rev-vdW-DF2 gives bulk solid BF₃ (P1̄ molecular crystal with 8 formula units in the primitive unit cell) (remark: this method missed its lab check on differences between like compounds; this functional's sublimation energies depend on the pseudopotentials) a sublimation energy at 0 K without ZPE of 26.8 kJ/mol, a Δ_subH at 298 K of 22.1 kJ/mol, a negative of the intermolecular lattice energy of 26.9 kJ/mol and an energy of the gas-phase optimised molecule relative to the isolated molecule in its crystal conformation of -0.2 kJ/mol. r²SCAN+rVV10//rev-vdW-DF2 predicts that the sublimation 1/2 Ti2(C6H18N4Si)2(NMe2)4(s) → TiC10H30N6Si(g) (C6H18N4Si has SMILES CN(C)[Si]([N-2])(N(C)C)N(C)C) (molecular crystal, space group P1̄, Z = 1 in the primitive cell) (remark: the same calculation in rev-vdW-DF2 missed its lab check on differences between like compounds) has a sublimation energy at 0 K without ZPE of 328.8 kJ/mol and a Δ_subH at 298 K of 324.8 kJ/mol. PBE0-D4//rev-vdW-DF2 predicts that solid Zr(C9H16NO2)2(NEt2)2 (C9H16NO2 has SMILES COCCCN=C(C)C=C(C)[O-]) (molecular crystal, space group C2/c, 2 formula units per primitive cell) (remark: the same calculation in rev-vdW-DF2 missed its lab check on differences between like compounds) has a sublimation energy at 0 K without ZPE of 129.7 kJ/mol, a latent heat of sublimation at 298 K, estimated by subtracting 2RT from the static energy of 124.7 kJ/mol and a DFT-D4 dispersion term in the electronic sublimation energy of 157.3 kJ/mol. r²SCAN-D4//rev-vdW-DF2 gives solid Ti(C9H7)(NMe2)Cl2 (C9H7 has SMILES c1cc[c-]2cccc2c1) (molecular crystal, space group P212121, 4 formula units per primitive cell) (remark: the same calculation in rev-vdW-DF2 missed its lab check on differences between like compounds) a sublimation energy at 0 K without ZPE of 108.3 kJ/mol, a latent heat of sublimation at 298 K, estimated by subtracting 2RT from the static energy of 103.3 kJ/mol and a DFT-D4 dispersion term in the electronic sublimation energy of 60.1 kJ/mol.